Relaxed structures from a DFT study of interstitial Au in Al8SbAs7 (F-43m)

They can include metastable forms and reference structures, such as a clean host or a free molecule. Learned potentials proposed many of the starting structures, and made any amorphous part.

A periodic cell (Al64As56AuSb8, charge -1), relaxed in r2SCAN:
129
Lattice="-11.485 0 11.485 0 11.485 11.485 -11.485 11.485 0" pbc="T T T"
As -2.869 2.872 0.004
As -2.87 0.005 2.87
As -5.737 2.872 2.871
As -0.003 2.872 2.869
As -2.869 5.739 2.87
As -8.6 5.766 2.867
As -11.462 8.627 2.868
As -5.762 8.604 2.868
As -8.623 11.466 2.868
Al -4.312 4.315 4.313
Al -7.175 7.179 4.31
Al -10.047 10.051 4.31
Al -12.913 12.915 4.312
Sb -5.74 0.003 5.741
As -2.87 2.872 5.737
As -5.744 5.746 5.745
As -8.61 8.615 5.743
As -11.482 11.483 5.743
As -8.6 2.87 5.765
As -14.358 8.627 5.763
As -2.867 8.604 5.763
As -8.623 14.36 5.762
Al -7.177 4.312 7.178
Al -9.997 7.228 7.225
Al -4.309 7.179 7.177
Al -12.914 10.049 7.177
Al -7.223 10.003 7.224
Al -10.047 12.917 7.175
Al -15.732 12.981 7.242
Al -12.978 15.735 7.239
As -8.614 0.002 8.613
As -11.459 2.871 8.624
As -5.764 2.87 8.601
As -8.611 5.747 8.612
As -14.356 5.767 8.624
As -2.867 5.766 8.601
As -17.225 8.615 8.614
As -11.479 8.615 8.612
As -5.742 8.615 8.611
As -14.357 11.463 8.6
As -8.61 11.484 8.611
As -2.868 11.466 8.624
As -11.462 14.359 8.599
As -5.761 14.36 8.624
As -8.617 17.225 8.617
As -11.487 20.096 8.617
Al -12.968 12.97 9.941
Al -15.741 15.743 9.94
Al -10.046 4.314 10.047
Al -12.913 7.179 10.047
Al -7.224 7.228 9.998
Al -9.998 10.002 9.998
Al -15.798 10.05 10.048
Al -4.309 10.05 10.048
Al -18.664 12.914 10.047
Al -7.174 12.917 10.048
Al -10.055 15.801 10.056
Al -12.911 18.659 10.055
As -14.359 14.354 11.356
Sb -11.484 0.007 11.486
As -8.623 2.871 11.46
Sb -17.221 5.743 11.485
As -11.479 5.746 11.48
As -14.356 8.603 11.46
As -8.611 8.614 11.48
As -2.867 8.627 11.463
As -17.242 11.472 11.47
Sb -11.494 11.5 11.494
As -5.743 11.482 11.482
As -8.599 14.36 11.462
Sb -17.213 17.218 11.494
As -11.488 17.226 11.488
As -8.617 20.096 11.488
Al -12.911 4.316 12.912
Al -10.046 7.18 12.913
Al -18.664 10.048 12.912
Al -7.176 10.049 12.915
Al -15.803 12.907 12.897
Al -4.312 12.915 12.913
Al -12.929 15.78 12.931
Al -10.055 18.658 12.911
Al -15.729 7.245 12.979
Al -12.964 9.942 12.964
Al -21.467 12.983 12.978
Al -9.94 12.97 12.968
Al -18.77 15.748 12.965
Al -7.239 15.735 12.978
Al -15.741 18.771 12.969
Al -12.977 21.473 12.978
As -17.353 14.362 14.35
As -8.623 5.767 14.357
As -11.459 8.603 14.356
As -5.763 8.627 14.358
As -14.35 11.357 14.35
As -8.599 11.463 14.357
Au -14.381 14.328 14.381
As -11.354 14.353 14.36
As -14.358 17.356 14.359
Al -12.978 7.245 15.73
Al -15.738 9.946 15.739
Al -18.763 12.973 15.74
Al -7.241 12.981 15.732
Al -21.468 15.734 15.73
Al -9.939 15.744 15.742
Al -12.968 18.771 15.742
Al -15.732 21.472 15.732
Al -10.047 10.05 15.798
Al -12.897 12.908 15.803
Al -15.802 15.813 15.803
Al -18.663 18.666 15.799
Sb -11.485 5.743 17.221
As -8.614 8.615 17.225
Sb -17.211 11.499 17.212
As -11.471 11.472 17.242
As -17.24 17.241 17.24
Sb -11.493 17.218 17.213
As -14.349 14.362 17.354
Al -12.912 10.049 18.665
Al -10.047 12.914 18.663
Al -18.664 15.802 18.664
Al -21.475 18.723 18.722
Al -15.799 18.665 18.663
Al -18.722 21.476 18.722
Al -15.739 12.973 18.764
Al -12.964 15.748 18.77
Al -12.977 12.982 21.468
Al -15.729 15.734 21.469
Al -18.722 18.723 21.476
Al -21.475 21.476 21.475

A periodic cell (Al64As56AuSb8, atomic moments summing to 0.4 μB), relaxed in r2SCAN:
129
Lattice="-11.485 0 11.485 0 11.485 11.485 -11.485 11.485 0" pbc="T T T"
As -8.604 8.606 0
As -2.852 0.008 2.856
As -5.727 2.866 2.862
As -0.007 2.852 2.856
As -8.606 5.742 2.866
As -2.865 5.728 2.862
As -11.465 8.622 2.865
As -5.741 8.606 2.866
As -8.621 11.466 2.865
Al -4.304 4.305 4.304
Al -7.17 7.171 4.306
Al -10.051 10.052 4.309
Al -12.908 12.909 4.303
Sb -5.737 0 5.738
As -8.605 2.868 5.741
As -2.865 2.864 5.727
Sb -11.479 5.741 5.74
As -5.738 5.738 5.735
Sb 0 5.738 5.739
As -8.611 8.611 5.732
As -2.866 8.606 5.741
As -11.481 11.483 5.742
As -14.367 8.627 5.763
As -8.626 14.368 5.763
Al -7.169 4.311 7.167
Al -9.992 7.238 7.228
Al -4.31 7.17 7.166
Al -7.237 9.992 7.228
Al -12.914 10.06 7.177
Al -10.058 12.916 7.178
Al -15.725 12.972 7.226
Al -12.974 15.725 7.227
As -5.74 2.861 8.597
As -14.335 5.736 8.619
As -8.617 5.74 8.601
As -2.861 5.742 8.598
As -17.217 8.619 8.62
As -11.487 8.614 8.608
As -5.738 8.618 8.601
As -14.352 11.484 8.615
As -8.613 11.488 8.608
As -5.735 14.336 8.62
As -11.484 14.353 8.616
As -8.617 17.218 8.62
Al -10.054 4.305 10.032
Al -12.907 7.17 10.046
Al -7.3 7.301 9.956
Al -10 10.001 9.984
Al -15.79 10.051 10.049
Al -4.303 10.055 10.032
Al -18.644 12.88 10.015
Al -7.168 12.909 10.047
Al -12.987 12.988 9.997
Al -15.705 15.706 9.961
Al -10.049 15.79 10.05
Al -12.88 18.646 10.015
Sb -5.764 5.764 11.335
As -8.633 2.815 11.419
As -2.814 8.634 11.421
As -14.346 2.863 11.482
As -11.486 5.73 11.464
As -14.348 8.608 11.471
As -8.636 8.636 11.505
As -17.225 11.47 11.475
Sb -11.491 11.491 11.481
As -5.729 11.487 11.465
As -8.606 14.349 11.473
As -14.361 14.362 11.51
As -11.469 17.226 11.476
Al -12.909 4.304 12.906
Al -10.088 7.172 12.903
Al -18.654 10.045 12.914
Al -7.171 10.088 12.903
Al -15.786 12.88 12.909
Al -4.301 12.912 12.906
Al -18.801 15.688 12.917
Al -12.879 15.787 12.909
Al -10.043 18.656 12.914
Al -15.688 18.801 12.918
Al -15.724 7.231 12.971
Al -12.972 9.982 12.972
Al -21.478 12.961 12.968
Al -9.982 12.972 12.972
Al -7.23 15.726 12.972
Al -12.959 21.479 12.968
Au -16.928 16.928 14.079
As -8.691 5.719 14.32
As -5.718 8.692 14.32
As -11.481 8.614 14.354
As -14.343 11.472 14.354
As -8.612 11.483 14.354
As -17.24 14.232 14.373
As -11.471 14.344 14.354
As -14.231 17.241 14.373
Al -12.975 7.228 15.725
Al -15.73 9.983 15.73
Al -7.227 12.977 15.725
Al -21.502 15.716 15.728
Al -9.982 15.732 15.73
Al -18.544 18.545 15.686
Al -15.714 21.503 15.728
Al -10.012 10.014 15.792
Al -18.773 12.949 15.77
Al -12.876 12.877 15.782
Al -12.947 18.774 15.77
Al -15.74 15.741 15.921
Sb -17.224 11.481 17.224
As -11.45 11.451 17.217
As -20.026 20.027 17.152
As -14.29 14.291 17.255
As -17.2 17.201 17.328
Al -12.899 10.039 18.647
Al -10.037 12.9 18.647
Al -15.725 12.955 18.731
Al -12.954 15.727 18.731
Al -18.659 15.782 18.7
Al -21.434 18.715 18.679
Al -15.781 18.661 18.7
Al -18.714 21.435 18.68
As -14.337 11.465 20.09
As -11.463 14.339 20.088
As -22.94 20.083 20.064
As -20.082 22.941 20.064
Al -12.97 12.973 21.465
Al -15.722 15.725 21.471
Al -18.712 18.713 21.471
Al -21.459 21.46 21.457
Sb -11.472 11.474 22.946
Sb -17.218 17.219 22.965

A periodic cell (Al64As56AuSb8, charge +1), relaxed in r2SCAN:
129
Lattice="-11.485 0 11.485 0 11.485 11.485 -11.485 11.485 0" pbc="T T T"
As -8.463 5.694 2.819
As -11.521 8.778 2.784
As -0.017 2.861 2.861
As -2.882 5.724 2.862
Al -4.32 4.302 4.296
Al -7.135 7.179 4.313
Al -10.049 10.094 4.303
Al -12.927 12.91 4.295
As -2.889 2.853 5.717
As -5.737 5.73 5.743
Sb -0.015 5.726 5.729
As -8.656 8.575 5.698
As -2.877 8.605 5.741
Sb -5.778 11.449 5.727
As -11.497 11.488 5.737
As -8.622 14.35 5.739
As -8.569 2.825 5.792
As -14.383 8.644 5.786
Sb -11.541 5.643 5.936
Al -7.156 4.313 7.194
Al -4.314 7.168 7.165
Al -7.277 9.954 7.209
Al -12.908 10.068 7.191
Al -10.062 12.914 7.161
Al -15.738 12.969 7.23
Al -12.997 15.717 7.213
Al -9.986 7.237 7.272
As -8.612 5.724 8.626
As -2.884 5.729 8.593
As -11.501 8.607 8.623
As -5.766 8.595 8.587
As -0.014 8.604 8.595
As -14.361 11.482 8.617
As -8.636 11.461 8.587
As -2.888 11.462 8.604
As -17.224 14.345 8.618
As -11.498 14.342 8.591
As -5.768 14.339 8.604
As -8.624 17.212 8.594
Al -10.071 4.301 10.049
Al -12.928 7.154 10.049
Al -7.241 7.23 9.997
Al -15.799 10.046 10.043
Al -9.998 9.981 9.995
Al -4.353 10.043 10.017
Al -18.663 12.91 10.044
Al -7.191 12.878 10.019
Al -12.983 12.981 9.991
Al -15.727 15.724 9.992
Al -10.071 15.783 10.011
Al -12.932 18.645 10.011
As -2.935 8.566 11.421
As -20.035 8.672 11.421
As -8.667 14.294 11.423
As -11.491 17.223 11.438
As -8.634 2.85 11.462
As -11.495 5.731 11.479
As -14.377 8.588 11.463
As -8.623 8.601 11.489
As -17.217 11.491 11.471
Sb -11.511 11.463 11.478
As -5.762 11.468 11.469
Sb -0.018 11.467 11.476
As -2.885 14.345 11.487
As -14.341 14.366 11.5
Sb -17.244 17.199 11.477
Sb -5.767 17.208 11.478
Al -10.004 18.72 12.722
Al -12.928 4.301 12.909
Al -10.065 7.163 12.913
Al -7.187 10.041 12.909
Al -18.633 10.078 12.921
Al -15.791 12.919 12.906
Al -4.331 12.904 12.896
Al -7.231 15.602 12.878
Al -12.901 15.807 12.931
Al -13.121 21.497 12.872
Al -15.747 7.215 12.969
Al -12.999 9.962 12.965
Al -10.012 12.941 12.973
Al -21.495 12.97 12.969
Al -18.749 15.715 12.965
Al -15.769 18.702 12.971
As -8.626 5.733 14.346
As -17.223 8.614 14.344
As -11.494 8.6 14.347
As -20.093 11.491 14.341
As -14.365 11.472 14.337
As -2.905 11.488 14.346
As -17.237 14.345 14.335
As -5.745 14.329 14.346
As -5.763 8.601 14.351
As -8.623 11.462 14.352
As -11.488 14.329 14.365
As -14.383 17.218 14.36
Au -10.813 17.914 14.972
Al -12.99 7.226 15.725
Al -15.731 9.986 15.728
Al -7.235 12.949 15.723
Al -18.725 12.983 15.727
Al -21.486 15.723 15.724
Al -15.755 21.468 15.722
Al -10.067 10.037 15.786
Al -12.928 12.881 15.78
Al -9.958 15.622 15.792
Al -15.832 15.784 15.778
Al -18.676 18.646 15.786
Al -13.081 18.742 15.779
As -8.627 8.6 17.21
As -11.492 11.471 17.22
As -14.424 14.289 17.181
As -17.241 17.218 17.217
Sb -17.234 22.954 17.23
Al -12.929 10.045 18.648
Al -18.669 15.785 18.647
Al -15.779 12.935 18.717
Al -10.071 12.896 18.662
Al -15.815 18.639 18.657
Al -21.49 18.709 18.702
Al -18.738 21.459 18.709
Al -13.126 15.595 18.763
As -8.616 11.485 20.086
As -11.502 14.331 20.101
As -14.388 17.21 20.103
As -17.222 20.094 20.081
Al -18.71 18.703 21.436
Al -21.494 21.484 21.441
Al -13.004 12.96 21.476
Al -15.759 15.712 21.477

A periodic cell (Al32As28AuSb4, charge +1), relaxed in r2SCAN with forces of up to 0.14 eV/Å left:
65
Lattice="0 11.485 0 -11.485 0 0 0 0 11.485" pbc="T T T"
As -8.572 8.576 0.013
Al -9.967 1.509 1.447
Al -1.429 4.39 1.428
Al -10.068 7.189 1.432
Al -7.182 10.072 1.43
Al -4.364 1.436 1.471
Al -7.238 4.269 1.483
Al -4.244 7.246 1.473
Al -1.509 10.014 1.495
Au -1.455 1.15 1.562
As -5.793 8.569 2.848
As -8.628 0.011 2.861
As -11.459 2.947 2.88
As -5.755 2.909 2.881
As -8.624 5.754 2.858
As -2.883 5.769 2.876
As 0.001 8.649 2.862
As -3.083 11.422 3.062
Al -7.232 1.49 4.233
Al -1.478 7.244 4.236
Al -9.919 4.271 4.299
Al -4.324 4.339 4.315
Al -7.203 7.158 4.318
Al -10.057 10.071 4.308
Al -1.476 1.442 4.359
Al -4.378 9.794 4.38
Sb -5.752 0 5.749
As -0.007 0.011 5.737
As -2.89 2.911 5.748
Sb -11.48 5.737 5.722
As -5.753 5.753 5.75
As -8.621 8.626 5.724
As -8.59 2.849 5.761
As -2.849 8.565 5.792
Al -10.065 1.434 7.172
Al -4.241 1.492 7.227
Al -7.169 4.309 7.175
Al -1.49 4.269 7.231
Al -9.985 7.222 7.206
Al -4.32 7.153 7.202
Al -7.239 9.984 7.231
Al -1.432 10.07 7.177
As -8.607 0.009 8.601
As -2.87 0.006 8.616
As -11.465 2.905 8.595
As -5.753 2.853 8.598
As -8.603 5.747 8.598
As -2.863 5.747 8.626
As -5.732 8.622 8.612
As -0.012 8.584 8.575
Al -4.277 4.253 9.942
Al -9.869 9.835 9.877
Al -1.454 1.499 9.954
Al -10.045 4.337 10.037
Al -7.206 7.215 9.98
Al -4.318 10.069 10.047
Al -7.177 1.435 10.058
Al -1.437 7.191 10.059
Sb -11.323 11.418 11.305
As -5.746 0.009 11.484
As -8.602 2.906 11.456
As -2.866 2.906 11.477
Sb -5.721 5.731 11.476
As -11.475 5.773 11.466
As -2.873 8.648 11.472

A periodic cell (Al64As56AuSb8, charge -1), relaxed in r2SCAN with forces of up to 0.15 eV/Å left:
129
Lattice="-11.485 0 11.485 0 11.485 11.485 -11.485 11.485 0" pbc="T T T"
Sb -5.714 5.724 0.022
As -8.6 8.607 0.007
Au -3.078 3.048 2.735
As -8.625 5.763 2.871
As -11.467 8.607 2.868
As -5.761 8.628 2.874
As -8.604 11.47 2.872
Al -13.026 13.036 4.192
Al -7.203 7.206 4.308
Al -10.089 10.092 4.311
Al -4.345 4.363 4.402
Sb -11.485 5.747 5.742
As -8.643 8.642 5.727
Sb -17.211 11.488 5.743
Sb -5.745 11.486 5.744
As -11.551 11.55 5.679
Sb -11.477 17.221 5.743
As -8.627 2.873 5.767
As -5.795 5.794 5.777
As -14.357 8.608 5.755
As -2.873 8.63 5.77
As -8.606 14.358 5.757
As -14.38 14.387 5.868
Al -12.918 10.091 7.14
Al -10.089 12.919 7.139
Al -7.197 4.323 7.19
Al -4.322 7.197 7.188
Al -10.004 7.26 7.232
Al -7.259 10.004 7.23
Al -15.744 12.986 7.286
Al -12.975 15.754 7.282
As -11.459 2.873 8.598
As -5.768 2.883 8.624
As -14.355 5.759 8.603
As -8.631 5.756 8.609
As -2.878 5.773 8.624
As -17.214 8.609 8.62
As -11.509 8.638 8.594
As -5.757 8.628 8.609
As -20.09 11.486 8.613
As -14.356 11.474 8.621
As -8.64 11.507 8.593
As -2.872 11.461 8.6
As -11.47 14.361 8.62
As -5.758 14.357 8.603
As -8.601 17.221 8.622
Al -10.053 4.324 10.045
Al -12.92 7.193 10.039
Al -7.251 7.249 9.985
Al -10.003 10.001 9.973
Al -4.321 10.051 10.04
Al -18.663 12.927 10.048
Al -7.194 12.925 10.034
Al -12.979 12.985 9.985
Al -15.74 15.745 9.986
Al -12.919 18.669 10.047
Al -15.789 10.057 10.052
Al -10.052 15.797 10.05
As -8.602 2.882 11.458
As -11.476 5.77 11.461
Sb -5.75 5.756 11.477
As -14.355 8.626 11.471
As -8.628 8.625 11.479
As -2.877 8.608 11.457
Sb -22.956 11.485 11.491
As -17.23 11.487 11.481
Sb -11.486 11.489 11.484
As -5.779 11.467 11.452
As -14.359 14.363 11.485
As -8.624 14.36 11.469
As -11.484 17.234 11.48
Al -12.868 4.314 12.911
Al -10.053 7.187 12.908
Al -18.659 10.057 12.921
Al -7.19 10.05 12.91
Al -15.798 12.92 12.913
Al -4.322 12.852 12.885
Al -12.915 15.803 12.913
Al -10.05 18.666 12.918
Al -15.73 7.277 12.987
Al -12.976 9.991 12.98
Al -21.419 12.981 12.966
Al -9.987 12.981 12.979
Al -18.725 15.743 12.972
Al -7.269 15.74 12.98
Al -15.737 18.731 12.972
Al -12.97 21.431 12.961
As -8.603 5.77 14.348
As -5.766 8.608 14.348
As -22.843 14.374 14.33
As -14.371 22.846 14.328
As -14.336 5.88 14.388
As -11.461 8.63 14.358
As -14.356 11.491 14.357
As -8.626 11.466 14.358
As -5.878 14.342 14.38
As -17.226 14.361 14.353
As -11.488 14.36 14.356
As -14.358 17.23 14.353
Al -15.734 9.991 15.737
Al -18.725 12.982 15.733
Al -21.428 15.746 15.73
Al -9.986 15.737 15.736
Al -12.977 18.731 15.731
Al -15.74 21.435 15.73
Al -12.951 7.296 15.764
Al -10.047 10.052 15.796
Al -12.912 12.917 15.8
Al -7.288 12.958 15.761
Al -15.797 15.803 15.795
Al -18.661 18.667 15.789
As -11.479 11.482 17.234
As -14.355 14.358 17.224
As -17.229 17.233 17.227
As -20.091 20.101 17.226
Al -12.915 10.051 18.666
Al -10.045 12.92 18.665
Al -15.733 12.978 18.724
Al -12.975 15.736 18.725
Al -18.659 15.794 18.658
Al -21.465 18.718 18.724
Al -15.788 18.664 18.659
Al -18.706 21.477 18.723
As -22.964 20.098 20.099
Al -12.947 12.952 21.416
Al -15.726 15.73 21.442
Al -18.698 18.708 21.492
Al -21.463 21.473 21.48
As -14.328 14.328 22.835

A periodic cell (Al32As28AuSb4, charge -1), relaxed in r2SCAN:
65
Lattice="0 11.485 0 -11.485 0 0 0 0 11.485" pbc="T T T"
Al -1.29 4.173 1.259
Al -4.368 1.426 1.408
Al -10.068 7.239 1.418
Al -7.148 10.014 1.407
Al -9.967 1.438 1.541
Al -7.215 4.264 1.514
Al -4.228 7.188 1.488
Al -1.556 9.953 1.527
As -2.806 5.661 2.778
As -2.898 0.023 2.867
As -5.745 2.868 2.876
As -8.637 5.764 2.858
As -5.729 8.583 2.85
As -0.013 8.616 2.887
As -8.571 11.421 2.874
As -11.464 2.841 2.972
Al -7.23 1.478 4.237
Al -1.514 7.184 4.202
Al -4.261 9.981 4.233
Al -1.438 1.426 4.337
Al -9.988 4.254 4.272
Al -4.29 4.314 4.259
Al -7.178 7.168 4.295
Al -10.06 10.03 4.305
As -8.596 2.863 5.723
As -2.905 2.87 5.713
As -5.732 5.732 5.701
Sb -0.011 5.748 5.733
As -8.617 8.602 5.726
As -2.879 8.582 5.7
Sb -5.753 11.468 5.73
As -0.003 11.451 5.718
Al -10.067 1.424 7.112
Al -7.161 4.294 7.13
Al -4.328 7.169 7.148
Al -1.439 10.017 7.119
Al -4.261 1.48 7.204
Al -1.544 4.265 7.186
Al -9.998 7.225 7.214
Al -7.258 9.992 7.226
As -0.028 2.867 8.455
As -2.899 11.426 8.548
As -8.627 0.023 8.598
As -5.753 2.862 8.563
As -8.599 5.729 8.569
As -2.889 5.763 8.606
As -5.758 8.604 8.587
As -0.005 8.616 8.561
Al -1.563 1.446 9.945
Al -9.978 9.96 9.948
Al -7.14 1.424 10.037
Al -4.306 4.254 9.957
Al -10.074 4.373 10.037
Al -7.24 7.221 9.969
Al -1.451 7.241 10.035
Al -4.334 10.031 10.028
Au -11.306 2.645 11.291
As -3.004 2.843 11.434
As -8.483 2.864 11.482
Sb -5.757 5.75 11.474
As 0 5.906 11.45
As -8.591 8.612 11.458
As -2.915 8.618 11.468
Sb -0.025 11.322 11.484
As -5.747 11.45 11.457

A periodic cell (Al32As28AuSb4, charge -1), relaxed in r2SCAN with forces of up to 0.10 eV/Å left:
65
Lattice="0 11.485 0 -11.485 0 0 0 0 11.485" pbc="T T T"
As -8.609 2.875 0.005
Sb -5.731 5.749 0
Al -4.292 1.432 1.373
Al -1.407 4.305 1.434
Al -10.027 7.17 1.423
Al -1.46 9.978 1.448
Al -7.156 10.052 1.412
Al -9.991 1.501 1.505
Al -7.219 4.249 1.49
Al -4.235 7.24 1.486
As -2.864 11.479 2.734
As -8.578 0.007 2.829
As -2.844 5.745 2.835
As -0.018 2.848 2.899
As -5.693 2.885 2.85
As -8.602 5.739 2.866
As -11.437 8.623 2.86
As -5.745 8.607 2.854
Al -7.241 1.534 4.203
Al -9.987 4.242 4.242
Al -1.448 7.202 4.215
Al -4.237 9.995 4.23
Al -4.296 4.367 4.302
Al -7.163 7.161 4.303
Al -9.956 10.049 4.299
Al -1.449 1.361 4.361
Sb -5.853 0.024 5.734
As -8.578 2.908 5.73
As -2.873 3.005 5.746
Sb -11.445 5.747 5.736
As -5.747 5.75 5.735
As -2.839 8.496 5.72
As -8.575 8.588 5.734
As -11.291 11.472 5.743
Au -2.953 11.478 5.837
Al -1.38 10.064 7.145
Al -9.958 1.433 7.168
Al -7.17 4.337 7.172
Al -1.464 4.288 7.244
Al -4.283 7.138 7.162
Al -9.969 7.239 7.236
Al -4.282 1.559 7.275
Al -7.234 9.972 7.251
As -8.577 0.002 8.636
As -11.439 2.874 8.592
As -8.596 5.752 8.617
As -2.844 5.754 8.631
As -11.459 8.613 8.617
As -5.693 8.615 8.603
As -2.85 0.019 8.73
As -5.772 2.92 8.651
Al -1.45 1.525 10.015
Al -4.23 4.271 10.001
Al -7.205 7.245 9.981
Al -9.968 9.991 9.992
Al -7.176 1.434 10.071
Al -10.032 4.312 10.05
Al -1.407 7.17 10.056
Al -4.291 10.056 10.084
Sb -11.446 0.01 11.477
As -5.746 0.004 11.471
As -2.843 2.901 11.48
As -11.462 5.739 11.483
As -8.589 8.612 11.477
As -2.846 8.594 11.472

A periodic cell (Al32As28AuSb4, charge +1), relaxed in HSE06:
65
Lattice="0 11.485 0 -11.485 0 0 0 0 11.485" pbc="T T T"
As -2.914 2.892 0.048
As -8.681 8.662 0.054
Al -4.311 1.368 1.439
Al -7.323 4.192 1.436
Al -1.389 4.292 1.425
Al -4.195 7.323 1.42
Al -9.996 1.47 1.496
Al -10.077 7.154 1.45
Al -1.476 9.983 1.494
Al -7.176 10.058 1.45
Au -5.017 4.984 2.23
As -11.479 2.85 2.873
As -8.621 5.721 2.855
As -2.711 5.796 2.899
As -5.735 8.603 2.85
As 0 8.607 2.885
As -8.638 11.46 2.884
As -2.86 11.459 2.874
As -5.794 2.676 2.954
Al -10.015 4.254 4.247
Al -4.271 9.995 4.244
Al -1.402 1.384 4.297
Al -7.151 7.136 4.287
Al -10.052 10.023 4.324
Al -7.385 1.452 4.366
Al -1.489 7.347 4.359
Al -4.26 4.223 4.504
Sb -0.017 5.747 5.738
As -8.594 8.577 5.713
Sb -5.763 11.481 5.738
As -2.8 2.79 5.79
As -8.68 2.907 5.809
As -5.743 5.723 5.782
As -2.928 8.658 5.806
As -11.477 11.459 5.753
Al -10.085 1.414 7.207
Al -4.263 1.459 7.247
Al -7.184 4.309 7.21
Al -9.993 7.228 7.217
Al -4.328 7.159 7.209
Al -7.247 9.97 7.219
Al -1.439 10.066 7.203
Al -1.468 4.243 7.252
As -2.88 0 8.636
As -5.75 2.85 8.608
As -0.009 2.86 8.643
As -8.635 5.743 8.62
As -2.861 5.734 8.607
As -11.482 8.608 8.6
As -5.758 8.611 8.621
As -8.618 11.467 8.603
Al -7.166 1.39 10.032
Al -1.535 1.515 10.022
Al -4.246 4.232 9.961
Al -10.059 4.303 10.05
Al -1.407 7.153 10.028
Al -7.381 7.356 9.964
Al -10.029 10.013 9.991
Al -4.322 10.047 10.045
Sb -5.792 5.825 11.3
As -8.633 2.813 11.433
As -2.815 8.64 11.42
Sb -0.027 0.019 11.483
As -11.474 5.732 11.477
As -5.748 11.459 11.481

A periodic cell (Al32As28AuSb4, charge -1), relaxed in HSE06:
65
Lattice="0 11.485 0 -11.485 0 0 0 0 11.485" pbc="T T T"
Al -4.321 1.399 1.384
Al -1.434 4.285 1.431
Al -10.043 7.16 1.418
Al -7.177 10.025 1.414
Al -9.927 1.468 1.472
Al -7.281 4.249 1.465
Al -4.25 7.276 1.472
Al -1.468 9.922 1.465
As -5.846 2.868 2.845
As -2.849 11.357 2.846
Au -2.89 2.816 2.888
As -11.349 2.851 2.865
As -8.603 5.768 2.857
As -2.866 5.854 2.864
As -11.434 8.6 2.857
As -5.767 8.606 2.855
As -8.596 11.436 2.855
Al -7.267 1.476 4.238
Al -9.926 4.243 4.247
Al -1.475 7.276 4.247
Al -4.242 9.935 4.239
Al -1.387 1.398 4.319
Al -4.314 4.325 4.312
Al -7.173 7.173 4.3
Al -10.027 10.027 4.3
Sb -5.716 0.002 5.712
Sb -11.48 5.722 5.717
As -5.75 5.752 5.747
As -8.6 8.601 5.734
As -8.596 2.86 5.764
As -2.847 2.868 5.842
As -2.857 8.607 5.765
As -11.447 11.448 5.751
Al -10.028 1.415 7.171
Al -7.175 4.301 7.173
Al -9.988 7.214 7.218
Al -4.302 7.172 7.17
Al -7.213 9.989 7.211
Al -1.417 10.026 7.175
Al -4.242 1.476 7.261
Al -1.467 4.25 7.276
As -11.436 2.857 8.6
As -5.765 2.86 8.593
As -8.608 5.73 8.605
As -2.86 5.766 8.6
As -11.472 8.594 8.606
As -5.736 8.601 8.597
As -2.858 11.438 8.593
As -8.601 11.466 8.598
Al -1.475 1.468 9.927
Al -4.251 4.244 9.926
Al -7.173 1.415 10.025
Al -10.043 4.296 10.04
Al -7.22 7.214 9.985
Al -1.421 7.159 10.04
Al -9.988 9.982 9.986
Al -4.302 10.028 10.024
As -2.868 2.851 11.346
As -8.603 2.857 11.431
As -2.86 8.599 11.431
As -5.754 11.448 11.444
As -11.476 5.726 11.474
Sb -5.721 5.722 11.479
As -8.608 8.594 11.469
Sb -11.481 11.482 11.479

A periodic cell (Al32As28AuSb4, net moment 1 μB), relaxed in HSE06 with forces of up to 0.11 eV/Å left:
65
Lattice="0 11.485 0 -11.485 0 0 0 0 11.485" pbc="T T T"
As -2.887 2.868 0.036
As -8.651 8.632 0.041
Al -4.317 1.394 1.439
Al -7.333 4.189 1.433
Al -1.414 4.298 1.434
Al -10.103 7.165 1.44
Al -4.21 7.319 1.442
Al -7.188 10.084 1.439
Al -10.002 1.475 1.502
Al -1.491 9.983 1.503
Au -5.447 5.417 2.605
As -8.689 5.715 2.84
As -5.732 8.682 2.844
As -5.765 2.751 2.904
As -0.011 2.849 2.869
As -2.771 5.753 2.892
As -0.003 8.62 2.883
As -8.639 11.47 2.884
As -2.861 11.48 2.871
Al -7.076 7.06 4.212
Al -1.399 1.383 4.303
Al -7.308 1.469 4.301
Al -10.024 4.234 4.254
Al -1.492 7.285 4.297
Al -10.034 10.012 4.325
Al -4.247 10.008 4.256
Al -4.259 4.238 4.461
As -8.555 8.546 5.674
As -11.466 11.451 5.748
As -2.805 2.793 5.782
As -8.641 2.888 5.782
As -5.724 5.714 5.84
Sb -0.012 5.743 5.753
As -2.903 8.624 5.785
Sb -5.754 11.479 5.753
Al -10.067 1.413 7.187
Al -7.185 4.302 7.225
Al -9.966 7.24 7.207
Al -4.319 7.166 7.231
Al -7.254 9.95 7.211
Al -1.432 10.049 7.188
Al -4.255 1.467 7.258
Al -1.479 4.236 7.259
As -5.747 2.847 8.624
As 0.001 2.853 8.627
As -8.639 5.738 8.62
As -2.858 5.733 8.623
As -11.475 8.601 8.594
As -5.751 8.622 8.626
As -8.618 11.459 8.593
As -2.873 11.469 8.626
Al -7.172 1.385 10.025
Al -1.518 1.497 10.004
Al -4.231 4.216 9.977
Al -10.07 4.302 10.044
Al -1.405 7.153 10.028
Al -7.319 7.298 9.971
Al -10.005 9.986 9.986
Al -4.323 10.053 10.047
As -8.65 2.805 11.42
Sb -5.771 5.768 11.352
As -2.824 8.634 11.423
As -0.005 5.728 11.474
As -5.744 11.475 11.476
Sb -0.014 11.482 11.483
